According to B2GP-PLYP-D3(BJ)//ωB97X-D3(BJ), dissociative electron ionisation of isolated HOCO (products: CO, OH⁺, 2 e⁻) (parent molecule: hydroxyformyl radical) (remark: not checked against measurements) has a thermodynamic threshold energy at 0 K of 14.00 eV.
According to r²SCAN-D4//ωB97X-D3(BJ), the electron-induced heterolytic cleavage WCl₃ → WCl₂⁺ + Cl⁻ in the gas phase (remark: not checked against measurements) has a thermodynamic threshold energy at 0 K of 8.87 eV.